Relaxed structures from a DFT study of Pt on Zn's site in ZnO (P63mc)

They can include metastable forms and reference structures, such as a clean host or a free molecule. Learned potentials proposed many of the starting structures, and made any amorphous part.

A periodic cell (O150PtZn149, charge +2, net moment 2 μB), relaxed in DD-r2SCAN (23.1% exact exchange):
300
Lattice="16.1289 0 0 -8.0644 13.968 0 0 0 15.5288" pbc="T T T"
Zn 9.677 7.323 0.012
Zn -3.208 7.439 0.008
Zn 6.432 7.439 0.008
Zn -4.729 10.307 0.012
Zn 7.954 10.307 0.012
Zn -6.452 13.059 0.008
O 9.677 9.312 0.278
O -0.004 1.86 1.961
O 3.229 1.86 1.961
O 6.457 1.859 1.956
O 9.677 1.861 1.958
O 12.897 1.859 1.956
O 8.061 4.643 1.964
O 11.292 4.643 1.964
O -1.617 4.654 1.961
O 1.612 4.656 1.961
O 4.842 4.654 1.961
O -3.23 7.452 1.982
O -0.001 7.454 1.961
O 3.225 7.454 1.961
O 6.454 7.452 1.982
O -1.6 10.248 1.964
O 4.825 10.248 1.964
O 1.612 10.25 1.956
O -6.452 13.033 1.982
O -3.216 13.046 1.964
O 0 13.038 1.958
O 3.224 13.038 1.958
O 6.44 13.046 1.964
O 9.677 7.321 2.07
O -4.728 10.308 2.07
O 7.952 10.308 2.07
Pt 9.677 9.312 2.304
Zn 8.068 0.929 2.58
Zn 11.285 0.929 2.58
Zn 1.612 0.962 2.586
Zn 4.849 0.951 2.585
Zn 14.505 0.951 2.586
Zn 0.002 3.726 2.579
Zn 3.223 3.726 2.579
Zn 6.439 3.706 2.585
Zn 9.677 3.708 2.589
Zn 12.914 3.706 2.585
Zn -1.587 6.503 2.586
Zn 1.612 6.516 2.579
Zn 4.811 6.503 2.586
Zn 0.021 9.312 2.585
Zn 3.203 9.312 2.585
Zn -1.599 12.114 2.589
Zn 1.612 12.111 2.58
Zn 4.824 12.114 2.589
Zn 7.967 6.438 2.659
Zn 11.386 6.438 2.659
Zn -3.109 9.269 2.659
Zn 6.333 9.269 2.659
Zn -4.818 12.229 2.659
Zn 8.042 12.229 2.659
O 9.677 9.312 4.33
O 8.062 0.932 4.549
O 11.291 0.932 4.549
O -0.001 3.725 4.547
O 3.225 3.725 4.547
O 1.612 6.519 4.547
O 1.612 12.104 4.549
O 1.612 0.933 4.552
O 4.837 0.93 4.552
O 14.517 0.93 4.552
O 6.452 3.727 4.552
O 9.677 3.728 4.555
O 12.902 3.727 4.552
O -1.612 6.518 4.552
O 4.836 6.518 4.552
O 8.053 6.519 4.597
O 11.3 6.519 4.597
O -3.221 9.303 4.597
O -0.003 9.312 4.552
O 3.227 9.312 4.552
O 6.446 9.303 4.597
O -4.845 12.115 4.597
O -1.617 12.104 4.555
O 4.841 12.104 4.555
O 8.069 12.115 4.597
Zn -0.003 1.869 5.175
Zn 3.227 1.869 5.175
Zn 6.453 1.862 5.174
Zn 9.677 1.857 5.171
Zn 12.901 1.862 5.174
Zn 8.063 4.633 5.197
Zn 11.291 4.633 5.197
Zn -1.609 4.652 5.175
Zn 1.612 4.656 5.168
Zn 4.834 4.652 5.175
Zn -3.202 7.435 5.216
Zn 0.005 7.448 5.175
Zn 3.219 7.448 5.175
Zn 6.426 7.435 5.216
Zn 9.677 7.443 5.157
Zn -4.833 10.247 5.157
Zn 1.612 10.245 5.174
Zn 8.058 10.247 5.157
Zn -1.593 10.254 5.197
Zn 4.817 10.254 5.197
Zn -3.207 13.05 5.197
Zn 0.004 13.04 5.171
Zn 3.22 13.04 5.171
Zn 6.431 13.05 5.197
Zn -6.452 13.066 5.216
O -0.001 1.862 7.141
O 3.225 1.862 7.141
O 6.451 1.863 7.141
O 9.677 1.862 7.139
O 12.903 1.863 7.141
O -1.614 4.657 7.141
O 1.612 4.656 7.136
O 4.839 4.657 7.141
O -0.001 7.45 7.141
O 3.226 7.45 7.141
O 9.677 7.479 7.126
O -4.864 10.229 7.126
O 1.612 10.243 7.141
O 8.089 10.229 7.126
O 0 13.037 7.139
O 3.225 13.037 7.139
O 8.067 4.655 7.158
O 11.286 4.655 7.158
O -3.223 7.448 7.171
O 6.448 7.448 7.171
O -1.614 10.247 7.157
O 4.839 10.247 7.158
O -6.452 13.04 7.171
O -3.224 13.035 7.157
O 6.448 13.035 7.158
Zn 1.612 0.945 7.772
Zn 4.838 0.937 7.764
Zn 8.064 0.931 7.758
Zn 11.289 0.931 7.758
Zn 14.515 0.937 7.764
Zn 0.001 3.726 7.757
Zn 3.223 3.726 7.757
Zn 6.446 3.722 7.764
Zn 9.677 3.714 7.773
Zn 12.908 3.722 7.764
Zn -1.601 6.512 7.772
Zn 1.612 6.516 7.757
Zn 4.826 6.512 7.772
Zn 8.066 6.515 7.754
Zn 11.288 6.515 7.754
Zn -3.225 9.316 7.754
Zn 0.005 9.309 7.764
Zn 3.22 9.309 7.764
Zn 6.449 9.316 7.754
Zn 9.677 9.312 7.824
Zn -4.836 12.106 7.754
Zn -1.604 12.111 7.773
Zn 1.612 12.107 7.758
Zn 4.828 12.111 7.773
Zn 8.06 12.106 7.754
O 1.612 0.936 9.739
O 4.837 0.935 9.733
O 8.064 0.931 9.727
O 11.289 0.931 9.727
O 14.517 0.935 9.733
O 0.001 3.726 9.727
O 3.224 3.726 9.727
O 6.447 3.724 9.733
O 9.677 3.725 9.74
O 12.907 3.724 9.733
O -1.61 6.516 9.739
O 1.612 6.517 9.727
O 4.834 6.516 9.739
O 8.059 6.513 9.73
O 11.294 6.513 9.73
O -3.22 9.311 9.73
O 0.002 9.309 9.733
O 3.222 9.309 9.733
O 6.444 9.311 9.73
O -4.837 12.112 9.73
O -1.613 12.106 9.74
O 1.612 12.106 9.727
O 4.838 12.106 9.74
O 8.062 12.112 9.73
O 9.677 9.312 9.829
Zn -0.002 1.869 10.348
Zn 3.226 1.869 10.348
Zn 6.454 1.861 10.344
Zn 9.677 1.857 10.346
Zn 12.9 1.861 10.344
Zn 8.057 4.642 10.347
Zn 11.296 4.642 10.347
Zn -1.608 4.652 10.348
Zn 1.612 4.656 10.343
Zn 4.833 4.652 10.348
Zn -3.216 7.444 10.342
Zn 0.006 7.447 10.348
Zn 3.219 7.447 10.348
Zn 6.441 7.444 10.342
Zn 9.677 7.389 10.326
Zn -1.598 10.245 10.347
Zn 1.612 10.247 10.344
Zn 4.822 10.245 10.347
Zn -4.787 10.274 10.326
Zn 8.011 10.274 10.326
Zn -6.452 13.049 10.342
Zn -3.217 13.05 10.347
Zn 0.004 13.04 10.346
Zn 3.22 13.04 10.346
Zn 6.442 13.05 10.347
O -0.001 1.862 12.32
O 3.225 1.862 12.32
O 6.454 1.861 12.315
O 9.677 1.862 12.317
O 12.9 1.861 12.315
O -1.614 4.656 12.32
O 1.612 4.656 12.314
O 4.838 4.656 12.32
O 8.064 4.655 12.321
O 11.289 4.655 12.321
O 9.677 7.431 12.347
O -3.229 7.451 12.321
O -0.001 7.45 12.32
O 3.225 7.45 12.32
O 6.453 7.451 12.321
O -1.612 10.244 12.321
O 1.612 10.247 12.315
O 4.837 10.244 12.321
O -4.823 10.253 12.347
O 8.048 10.253 12.347
O -6.452 13.034 12.321
O -3.225 13.037 12.321
O 0 13.037 12.317
O 3.225 13.037 12.317
O 6.45 13.037 12.321
Zn 9.677 9.312 12.491
Zn 1.612 0.942 12.931
Zn 4.841 0.94 12.927
Zn 8.066 0.93 12.93
Zn 11.288 0.93 12.93
Zn 14.512 0.94 12.927
Zn 0.002 3.727 12.93
Zn 3.222 3.727 12.93
Zn 6.445 3.718 12.927
Zn 9.677 3.717 12.93
Zn 12.908 3.718 12.927
Zn -1.604 6.513 12.931
Zn 1.612 6.515 12.93
Zn 4.829 6.513 12.931
Zn 8.037 6.497 12.938
Zn 11.316 6.497 12.938
Zn -3.195 9.3 12.938
Zn 0.008 9.311 12.927
Zn 3.216 9.311 12.927
Zn 6.419 9.3 12.938
Zn -4.834 12.139 12.938
Zn -1.606 12.11 12.93
Zn 1.612 12.108 12.93
Zn 4.831 12.11 12.93
Zn 8.059 12.139 12.938
O 1.612 0.93 14.906
O 4.835 0.935 14.901
O 8.063 0.932 14.902
O 11.29 0.932 14.902
O 14.518 0.935 14.901
O 0.001 3.726 14.902
O 3.223 3.726 14.902
O 6.446 3.725 14.901
O 9.677 3.731 14.906
O 12.907 3.725 14.901
O -1.615 6.519 14.906
O 1.612 6.516 14.902
O 4.84 6.519 14.906
O 8.058 6.522 14.919
O 11.296 6.522 14.919
O -3.226 9.306 14.919
O 0.002 9.308 14.901
O 3.223 9.308 14.901
O 6.451 9.306 14.919
O -4.845 12.109 14.919
O -1.619 12.103 14.906
O 1.612 12.105 14.902
O 4.844 12.103 14.906
O 8.069 12.109 14.919
Zn -0.001 1.87 15.516
Zn 3.226 1.87 15.516
Zn 6.453 1.861 15.513
Zn 9.677 1.858 15.516
Zn 12.9 1.861 15.513
Zn 8.053 4.63 15.52
Zn 11.3 4.63 15.52
Zn -1.607 4.652 15.516
Zn 1.612 4.656 15.518
Zn 4.832 4.652 15.516
Zn 0.006 7.447 15.516
Zn 3.219 7.447 15.516
Zn -1.585 10.248 15.52
Zn 1.612 10.246 15.513
Zn 4.81 10.248 15.52
Zn 0.003 13.039 15.516
Zn 3.221 13.039 15.516
Zn -3.209 13.059 15.52
Zn 6.433 13.059 15.52

A periodic cell (O150PtZn149, charge +1, net moment 1 μB), relaxed in DD-r2SCAN (23.1% exact exchange):
300
Lattice="16.1289 0 0 -8.0644 13.968 0 0 0 15.5288" pbc="T T T"
Zn 0.004 1.836 0.008
Zn 3.235 1.823 0.03
Zn 6.468 1.861 0.007
Zn 4.878 4.646 0.036
Zn -1.603 4.662 0.003
Zn 8.087 4.66 0.002
Zn 6.436 7.448 0
Zn -3.247 7.467 0.008
Zn 4.829 10.231 0
Zn -1.643 10.271 0.03
Zn 1.623 10.284 0.036
Zn -3.23 13.035 0.008
Zn 0.007 13.053 0.007
Zn 3.24 13.055 0.002
O 1.614 4.668 1.945
O 0.011 7.445 1.945
O 3.18 7.424 1.902
O 3.225 1.848 1.993
O 0.002 1.853 1.975
O 6.458 1.862 1.975
O 9.686 1.868 1.967
O 12.911 1.868 1.966
O -1.608 4.66 1.971
O 4.849 4.65 1.997
O 8.072 4.657 1.97
O 11.299 4.66 1.966
O 6.439 7.448 1.969
O 9.669 7.449 1.968
O -3.233 7.457 1.975
O -4.849 10.243 1.966
O 4.83 10.234 1.969
O 8.054 10.238 1.964
O -1.627 10.25 1.993
O 1.612 10.256 1.997
O -6.457 13.029 1.966
O -3.229 13.035 1.975
O 0.003 13.043 1.975
O 3.23 13.043 1.97
O 6.446 13.03 1.968
Zn 1.609 0.915 2.595
Zn 4.85 0.928 2.594
Zn 8.076 0.938 2.588
Zn 11.298 0.938 2.585
Zn 14.512 0.923 2.585
Zn 0.002 3.718 2.565
Zn 3.226 3.718 2.567
Zn 6.469 3.721 2.597
Zn 9.687 3.729 2.585
Zn 12.906 3.727 2.587
Zn -1.618 6.524 2.565
Zn 1.599 6.511 2.613
Zn 4.814 6.526 2.551
Zn 8.055 6.519 2.584
Zn 11.281 6.52 2.585
Zn -3.242 9.317 2.595
Zn -0.006 9.316 2.567
Zn 3.22 9.288 2.551
Zn 6.446 9.31 2.587
Zn 9.668 9.312 2.583
Zn -4.844 12.103 2.586
Zn -1.611 12.118 2.594
Zn 1.618 12.123 2.597
Zn 4.834 12.098 2.584
Zn 8.059 12.098 2.583
O -0.007 3.715 4.546
O 3.23 3.716 4.548
O -1.626 6.518 4.546
O 4.831 6.518 4.533
O -0.006 9.321 4.548
O 3.221 9.307 4.533
O 1.61 0.924 4.563
O 4.848 0.929 4.562
O 8.072 0.936 4.557
O 11.295 0.935 4.555
O 14.511 0.924 4.557
O 6.459 3.724 4.564
O 9.683 3.728 4.555
O 12.905 3.727 4.558
O 1.601 6.512 4.619
O 8.057 6.517 4.556
O 11.282 6.518 4.557
O -3.234 9.313 4.563
O 6.442 9.307 4.558
O 9.669 9.312 4.554
O -4.842 12.104 4.556
O -1.611 12.115 4.562
O 1.615 12.113 4.564
O 4.834 12.1 4.556
O 8.06 12.099 4.554
Zn 1.611 4.6 5.138
Zn -0.049 7.477 5.138
Zn 3.257 7.468 5.141
Zn -0.007 1.847 5.17
Zn 3.23 1.846 5.162
Zn 6.46 1.861 5.175
Zn 9.684 1.867 5.173
Zn 12.905 1.864 5.173
Zn -1.616 4.655 5.166
Zn 4.846 4.655 5.154
Zn 8.073 4.657 5.174
Zn 11.292 4.657 5.173
Zn 6.448 7.445 5.167
Zn -3.243 7.452 5.17
Zn 9.668 7.451 5.169
Zn -4.851 10.243 5.174
Zn 4.832 10.243 5.167
Zn 8.056 10.239 5.172
Zn -1.625 10.256 5.162
Zn 1.615 10.251 5.154
Zn -6.458 13.027 5.174
Zn -3.231 13.034 5.172
Zn 0.002 13.046 5.175
Zn 3.23 13.044 5.174
Zn 6.448 13.029 5.169
O 0.001 1.854 7.143
O 3.226 1.85 7.135
O 6.457 1.864 7.145
O 9.685 1.867 7.143
O 12.912 1.87 7.145
O -1.6 4.664 7.143
O 4.84 4.659 7.131
O 8.07 4.658 7.144
O 11.301 4.66 7.145
O 6.432 7.442 7.143
O -3.233 7.455 7.143
O 9.666 7.451 7.141
O -4.849 10.241 7.145
O 1.615 10.244 7.131
O 4.822 10.231 7.143
O 8.05 10.235 7.144
O -1.624 10.25 7.135
O -6.459 13.029 7.145
O -3.232 13.034 7.141
O 0.003 13.041 7.145
O 3.23 13.041 7.144
O 6.446 13.027 7.141
O 1.614 4.631 7.156
O 3.22 7.447 7.153
O -0.021 7.463 7.156
Zn 1.594 6.508 7.359
Zn 3.257 3.698 7.747
Zn -0.008 9.353 7.747
Zn 1.615 0.92 7.758
Zn 4.847 0.925 7.752
Zn 8.074 0.937 7.76
Zn 11.297 0.937 7.758
Zn 14.513 0.918 7.755
Zn -0.019 3.699 7.769
Zn 6.46 3.724 7.754
Zn 9.685 3.728 7.758
Zn 12.908 3.728 7.763
Zn -1.645 6.515 7.769
Zn 4.842 6.504 7.776
Zn 8.056 6.52 7.757
Zn 11.277 6.523 7.755
Zn -3.235 9.321 7.758
Zn 3.215 9.323 7.776
Zn 6.441 9.306 7.76
Zn 9.667 9.312 7.76
Zn -4.843 12.103 7.759
Zn -1.614 12.117 7.752
Zn 1.616 12.114 7.754
Zn 4.835 12.098 7.757
Zn 8.059 12.097 7.76
O 1.621 0.925 9.731
O 4.862 0.927 9.721
O 8.083 0.942 9.73
O 11.306 0.943 9.729
O 14.512 0.914 9.726
O 0.001 3.699 9.741
O 3.262 3.693 9.714
O 6.464 3.728 9.726
O 9.695 3.734 9.729
O 12.931 3.741 9.737
O -1.635 6.533 9.741
O 4.782 6.506 9.746
O 8.039 6.52 9.728
O 11.273 6.524 9.726
O -3.227 9.323 9.731
O 3.186 9.27 9.746
O 6.425 9.297 9.732
O 9.664 9.311 9.73
O -0.009 9.36 9.714
O -4.84 12.105 9.729
O -1.605 12.128 9.721
O 1.621 12.116 9.726
O 4.827 12.084 9.728
O 8.057 12.095 9.73
Zn 6.467 1.863 10.345
Zn 9.693 1.872 10.346
Zn 12.916 1.873 10.346
Zn 8.079 4.657 10.343
Zn 11.305 4.663 10.346
Zn 9.655 7.45 10.345
Zn -4.854 10.245 10.347
Zn 8.044 10.232 10.345
Zn -6.458 13.024 10.347
Zn -3.227 13.036 10.341
Zn 6.44 13.018 10.345
Zn 0.008 13.051 10.345
Zn 3.234 13.05 10.343
Zn -0.007 1.819 10.351
Zn 3.25 1.822 10.355
Zn 1.645 4.47 10.39
Zn 4.858 4.638 10.365
Zn -1.592 4.668 10.365
Zn 3.224 7.449 10.43
Zn 6.426 7.437 10.353
Zn -3.268 7.466 10.351
Zn -0.146 7.571 10.39
Zn 4.815 10.228 10.354
Zn -1.636 10.285 10.355
Zn 1.607 10.269 10.365
O 1.473 6.438 10.573
O 0.014 1.842 12.319
O 3.27 1.796 12.319
O 6.476 1.861 12.318
O 9.706 1.88 12.317
O 12.939 1.893 12.317
O 4.906 4.638 12.33
O -1.534 4.702 12.338
O 8.108 4.663 12.314
O 11.334 4.673 12.317
O 6.442 7.438 12.322
O -3.236 7.472 12.319
O 9.672 7.453 12.315
O -4.853 10.244 12.316
O 4.823 10.241 12.322
O 8.047 10.234 12.315
O -1.649 10.315 12.319
O 1.631 10.311 12.33
O -6.458 13.025 12.316
O -3.233 13.033 12.31
O 6.451 13.031 12.315
O 0.011 13.059 12.318
O 3.253 13.071 12.314
O 1.803 4.409 12.403
O 3.277 7.48 12.403
O -0.119 7.739 12.403
Pt 1.371 6.379 12.618
Zn 1.633 0.914 12.94
Zn 14.523 0.918 12.94
Zn 8.098 0.951 12.939
Zn 11.325 0.963 12.936
Zn 6.525 3.715 12.946
Zn 9.722 3.74 12.936
Zn 12.951 3.753 12.934
Zn 8.065 6.522 12.938
Zn 11.282 6.532 12.94
Zn -3.231 9.338 12.94
Zn 6.437 9.304 12.934
Zn 9.665 9.314 12.934
Zn -4.842 12.104 12.935
Zn 4.842 12.105 12.938
Zn 8.06 12.095 12.934
Zn 1.641 12.175 12.947
Zn 4.887 0.902 12.95
Zn 3.424 3.599 13.036
Zn 0.027 3.676 12.974
Zn 4.858 6.483 12.973
Zn -1.642 6.567 12.974
Zn 3.204 9.348 12.974
Zn -0.01 9.548 13.036
Zn -1.614 12.163 12.95
O 1.508 6.458 14.687
O 1.621 0.923 14.911
O 4.856 0.928 14.918
O 8.082 0.942 14.908
O 11.307 0.944 14.905
O 14.519 0.921 14.909
O 0 3.704 14.928
O 6.475 3.722 14.914
O 9.696 3.734 14.905
O 12.921 3.736 14.902
O -1.631 6.529 14.928
O 4.815 6.5 14.935
O 8.051 6.52 14.909
O 11.283 6.527 14.909
O -3.229 9.324 14.911
O 3.197 9.301 14.936
O 6.436 9.304 14.904
O 9.667 9.312 14.905
O -4.837 12.107 14.906
O -1.607 12.123 14.918
O 1.622 12.128 14.914
O 4.833 12.093 14.909
O 8.059 12.098 14.905
O 3.267 3.698 14.98
O -0.003 9.361 14.98
Zn 3.151 7.407 15.429
Zn 9.694 1.873 15.526
Zn 12.918 1.874 15.525
Zn 1.626 4.634 15.49
Zn 11.307 4.664 15.525
Zn -0.013 7.472 15.49
Zn 9.664 7.452 15.526
Zn -4.854 10.245 15.524
Zn 8.051 10.236 15.522
Zn -6.458 13.024 15.524
Zn 6.447 13.025 15.526

A periodic cell (O150PtZn149), relaxed in DD-r2SCAN (23.1% exact exchange):
300
Lattice="16.1289 0 0 -8.0644 13.968 0 0 0 15.5288" pbc="T T T"
Zn 0.004 1.843 -0.001
Zn 3.234 1.827 0.025
Zn 6.467 1.861 0.011
Zn 9.691 1.871 0.005
Zn 12.915 1.868 0.003
Zn 4.877 4.649 0.029
Zn 8.085 4.66 0.007
Zn 11.301 4.664 0.003
Zn -3.241 7.464 -0.001
Zn 9.671 7.455 0.001
Zn -1.64 10.268 0.025
Zn 1.625 10.28 0.029
Zn -3.23 13.035 0.012
Zn 6.453 13.029 0.001
Zn 0.006 13.052 0.011
Zn 3.239 13.053 0.007
O 1.611 4.659 1.935
O 0.002 7.447 1.935
O 3.176 7.421 1.856
O 3.225 1.845 1.992
O 0.001 1.851 1.973
O 6.457 1.861 1.98
O 9.684 1.866 1.975
O 12.908 1.865 1.974
O 4.848 4.647 1.995
O -1.612 4.657 1.969
O 8.071 4.656 1.977
O 11.294 4.66 1.974
O 6.441 7.449 1.961
O -3.235 7.457 1.973
O 9.67 7.451 1.973
O -4.849 10.244 1.966
O 4.832 10.235 1.961
O 8.057 10.239 1.959
O -1.629 10.252 1.992
O 1.609 10.257 1.995
O -6.456 13.028 1.966
O -3.23 13.035 1.98
O 0.001 13.043 1.98
O 3.229 13.044 1.977
O 6.448 13.03 1.973
Zn 4.802 6.533 2.522
Zn 3.22 9.274 2.522
Zn 1.608 0.916 2.591
Zn 4.848 0.928 2.595
Zn 8.073 0.937 2.595
Zn 11.296 0.936 2.591
Zn 14.514 0.923 2.586
Zn 0.001 3.719 2.557
Zn 3.221 3.72 2.558
Zn 6.464 3.723 2.596
Zn 9.684 3.728 2.591
Zn 12.906 3.727 2.585
Zn -1.618 6.523 2.557
Zn 1.601 6.512 2.576
Zn 8.052 6.521 2.58
Zn 11.282 6.522 2.586
Zn -3.242 9.316 2.591
Zn -0.007 9.311 2.558
Zn 6.446 9.31 2.576
Zn 9.668 9.314 2.583
Zn -4.844 12.103 2.588
Zn -1.611 12.116 2.595
Zn 1.617 12.118 2.596
Zn 4.835 12.094 2.58
Zn 8.061 12.097 2.583
O -0.007 3.715 4.541
O 3.225 3.716 4.542
O -1.626 6.518 4.541
O 4.827 6.52 4.511
O -0.008 9.317 4.542
O 3.221 9.302 4.511
O 6.444 9.308 4.548
O 1.609 0.923 4.561
O 4.846 0.928 4.564
O 8.07 0.935 4.563
O 11.293 0.934 4.561
O 14.512 0.923 4.557
O 6.458 3.723 4.564
O 9.68 3.726 4.561
O 12.903 3.725 4.557
O 1.6 6.511 4.584
O 8.056 6.518 4.552
O 11.281 6.519 4.557
O -3.235 9.314 4.561
O 9.669 9.313 4.555
O -4.843 12.104 4.559
O -1.612 12.114 4.564
O 1.614 12.113 4.564
O 4.834 12.1 4.552
O 8.061 12.099 4.555
Zn 1.61 4.613 5.132
Zn 4.841 4.661 5.141
Zn -0.039 7.469 5.132
Zn 3.246 7.462 5.129
Zn 1.618 10.244 5.141
Zn -0.005 1.85 5.167
Zn 3.227 1.85 5.161
Zn 6.457 1.862 5.179
Zn 9.682 1.866 5.178
Zn 12.905 1.863 5.173
Zn -1.615 4.655 5.16
Zn 8.069 4.659 5.174
Zn 11.291 4.658 5.173
Zn 6.44 7.444 5.155
Zn -3.24 7.452 5.167
Zn 9.666 7.451 5.17
Zn -4.85 10.242 5.178
Zn 4.828 10.236 5.155
Zn 8.053 10.237 5.174
Zn -1.623 10.251 5.161
Zn -6.458 13.028 5.178
Zn -3.232 13.034 5.176
Zn 0.002 13.042 5.179
Zn 3.23 13.04 5.174
Zn 6.447 13.027 5.17
O 3.225 1.85 7.132
O 0.001 1.853 7.139
O 6.455 1.864 7.147
O 9.684 1.867 7.147
O 12.911 1.866 7.143
O 1.613 4.637 7.148
O -1.602 4.662 7.134
O 4.839 4.659 7.115
O 8.068 4.659 7.143
O 11.297 4.661 7.143
O 3.215 7.444 7.133
O 6.431 7.444 7.127
O -3.233 7.456 7.139
O -0.017 7.46 7.148
O 9.666 7.452 7.14
O -4.848 10.241 7.148
O -1.625 10.249 7.132
O 1.615 10.243 7.115
O 4.823 10.229 7.127
O 8.05 10.235 7.144
O -6.459 13.03 7.148
O -3.233 13.033 7.145
O 0.002 13.04 7.147
O 3.23 13.039 7.143
O 6.447 13.027 7.14
Zn 1.595 6.509 7.417
Zn 3.256 3.702 7.744
Zn -0.005 9.35 7.744
Zn 1.614 0.923 7.765
Zn 4.844 0.927 7.757
Zn 8.071 0.935 7.765
Zn 11.297 0.933 7.761
Zn 14.514 0.918 7.758
Zn -0.019 3.702 7.767
Zn 6.454 3.729 7.755
Zn 9.682 3.73 7.761
Zn 12.907 3.727 7.759
Zn -1.643 6.515 7.766
Zn 4.838 6.507 7.771
Zn 8.051 6.524 7.757
Zn 11.278 6.524 7.758
Zn -3.233 9.318 7.765
Zn 3.216 9.318 7.771
Zn 6.436 9.304 7.762
Zn 9.666 9.312 7.765
Zn -4.844 12.103 7.766
Zn -1.614 12.113 7.757
Zn 1.617 12.106 7.755
Zn 4.836 12.092 7.757
Zn 8.058 12.096 7.765
O 1.621 0.928 9.736
O 4.86 0.927 9.724
O 8.08 0.941 9.733
O 11.303 0.94 9.729
O 14.513 0.916 9.726
O -0.004 3.697 9.729
O 3.268 3.69 9.703
O 6.464 3.727 9.724
O 9.691 3.733 9.729
O 12.92 3.735 9.726
O -1.64 6.53 9.729
O 4.787 6.502 9.722
O 8.042 6.522 9.723
O 11.275 6.524 9.726
O -3.225 9.321 9.736
O 3.185 9.276 9.722
O 6.425 9.297 9.729
O 9.666 9.313 9.733
O -0.01 9.367 9.703
O -4.84 12.105 9.735
O -1.607 12.127 9.724
O 1.621 12.116 9.724
O 4.83 12.085 9.723
O 8.059 12.096 9.733
Zn 6.464 1.867 10.348
Zn 9.692 1.871 10.348
Zn 12.915 1.872 10.348
Zn 8.075 4.663 10.344
Zn 11.304 4.662 10.348
Zn 9.655 7.448 10.349
Zn -3.226 13.037 10.347
Zn 0.01 13.046 10.348
Zn 3.237 13.044 10.344
Zn 6.439 13.019 10.349
Zn -0.008 1.829 10.363
Zn 3.249 1.832 10.364
Zn 1.646 4.476 10.392
Zn -1.596 4.666 10.362
Zn 4.853 4.651 10.366
Zn 6.411 7.434 10.365
Zn -3.259 7.46 10.363
Zn -0.14 7.569 10.392
Zn -4.85 10.242 10.355
Zn 4.805 10.217 10.365
Zn 8.04 10.229 10.352
Zn -1.628 10.279 10.364
Zn 1.615 10.259 10.366
Zn -6.459 13.028 10.355
O 1.458 6.43 10.523
Zn 3.212 7.442 10.482
O 3.282 1.802 12.325
O 0.014 1.869 12.325
O 6.48 1.86 12.321
O 9.701 1.876 12.319
O 12.925 1.878 12.317
O 4.937 4.642 12.327
O -1.614 4.656 12.321
O 8.117 4.658 12.314
O 11.314 4.668 12.317
O 6.542 7.445 12.319
O -3.213 7.459 12.325
O 9.712 7.456 12.316
O 3.562 7.644 12.329
O -4.834 10.244 12.323
O 8.067 10.245 12.319
O -1.637 10.323 12.325
O 1.65 10.336 12.327
O 4.879 10.324 12.319
O -6.449 13.041 12.323
O -3.228 13.036 12.315
O 0.012 13.063 12.321
O 3.254 13.082 12.314
O 6.474 13.064 12.316
O 1.821 4.369 12.377
O -0.145 7.774 12.377
Pt 1.223 6.294 12.6
Zn 1.631 0.943 12.937
Zn 8.096 0.95 12.943
Zn 14.534 0.948 12.943
Zn 11.316 0.962 12.943
Zn 6.534 3.716 12.95
Zn 9.717 3.732 12.943
Zn 12.917 3.733 12.944
Zn 8.116 6.516 12.947
Zn 11.313 6.526 12.943
Zn -3.207 9.323 12.937
Zn 6.435 9.303 12.915
Zn 9.677 9.315 12.932
Zn -4.838 12.106 12.935
Zn 8.067 12.104 12.932
Zn 1.647 12.182 12.95
Zn 4.862 12.152 12.947
Zn 4.889 0.906 12.954
Zn 3.438 3.627 13.031
Zn 0.024 3.748 12.952
Zn -1.581 6.529 12.952
Zn 4.91 6.504 12.956
Zn 3.249 9.382 12.956
Zn 0.021 9.545 13.031
Zn -1.61 12.162 12.954
O 1.476 6.439 14.687
O 1.622 0.923 14.912
O 4.858 0.926 14.924
O 8.08 0.941 14.914
O 11.301 0.943 14.914
O 14.516 0.923 14.915
O -0.012 3.698 14.923
O 6.48 3.718 14.92
O 9.693 3.729 14.914
O 12.906 3.727 14.915
O -1.643 6.522 14.923
O 4.828 6.494 14.935
O 8.063 6.517 14.92
O 11.282 6.523 14.915
O -3.229 9.325 14.912
O 3.199 9.316 14.935
O 6.441 9.307 14.897
O 9.672 9.313 14.907
O -4.836 12.108 14.91
O -1.608 12.125 14.924
O 1.621 12.134 14.92
O 4.836 12.106 14.92
O 8.062 12.101 14.907
O 3.269 3.697 14.981
O -0.003 9.364 14.981
Zn 3.134 7.397 15.341
Zn 1.617 4.634 15.469
Zn -1.607 4.66 15.521
Zn 6.438 7.45 15.515
Zn -0.017 7.465 15.469
Zn -4.849 10.245 15.521
Zn 4.831 10.232 15.515
Zn 8.051 10.236 15.513
Zn -6.455 13.027 15.521
